Computed values

Cu(001) on CaMoO4(001) (scheelite structure) was studied in r2SCAN+rVV10 (remark: this method failed a lab check: a work of adhesion's change between two substrates), where its work of separation equals 0.65 J/m², its work of adhesion (at most twice the metal's surface energy) equals 0.65 J/m² and its contact angle equals 133 degrees. a film of PdTe₂ on α-Ga₂O₃(0001) was studied in r2SCAN with HSE06 band edges (remark: this method failed its lab check), where its electron barrier equals 2.66 eV and its hole barrier equals 1.97 eV. amorphous Zr0.8La0.2O1.38N0.35 on GaN was studied in dielectric-dependent PBE0 (remark: a learned potential made the glass), where its calculated insulator gap equals 4.127 eV. Within r2SCAN+rVV10, a film of orthorhombic Ag₃Sn(001) on CsCl-type TiRe(100) is found to have a work of separation of 3.59 J/m², a shortest distance across of 2.79 Å and a contact potential of -0.29 eV. Within r2SCAN+rVV10 with HSE06 band edges, Cu(111) on GeO2(101) (rutile structure) is found to have an electron barrier of 0.55 eV. Within a dielectric-dependent hybrid with spin–orbit coupling, β-Ga2O3/β-Al0.25In0.25Ga1.5O3 on β-Al0.25In0.25Ga1.5O3(−201) is found to have an electron barrier from the first layer into the second of 0.134 eV, a calculated first layer's gap of 4.891 eV and a calculated second layer's gap of 4.949 eV. Within HSE06 with r2SCAN's spin-orbit shift, the 2D heterostructure GaS/ZrS₃ is found to have a calculated lower sheet's gap of 2.013 eV and a calculated upper sheet's gap of 3.297 eV. Within r2SCAN meta-GGA, a film of Ni₂In₃ on Si(110) is found to have an interface energy of 0.82 J/m². Within HSE06 hybrid DFT, interfacial Al occupying an Ge-or-Si site in the NiSi₀.₅Ge₀.₅(10-1)/Si₀.₅Ge₀.₅(111) contact (1.88×10¹⁴ cm⁻²) (remark: a nearly equal site gives another shift; an idealized interface; the same calculation in r2SCAN failed its lab check) is found to have a segregation energy (from the interior of Si0.5Ge0.5) of -1.38 eV, a segregation energy (from the interior of NiSi0.5Ge0.5) of -0.07 eV, a partition energy (inside NiSi0.5Ge0.5 less inside Si0.5Ge0.5) of -1.32 eV and a shift of the electron barrier (doped less clean) of 0.03 eV. a film of NiBi₂ on ZnO(0001) was studied in r2SCAN meta-GGA, where its interface energy equals 1.15 J/m². Within r2SCAN+rVV10, a film of orthorhombic Ag₃Sn(100) on rhombohedral LiPb(11-20) is found to have a work of separation of 1.17 J/m², a shortest distance across of 2.85 Å and a contact potential of 0.65 eV. Within r2SCAN+rVV10, the Ag(110)/monolayer α-In₂Se₃ (tetrahedral In down) contact is found to have a unrelaxed work of separation of 0.577 J/m², a spacing of 2.523 Å, a work function of the contact of 4.183 eV and a change of vacuum level on adding the sheet of 1.258 eV.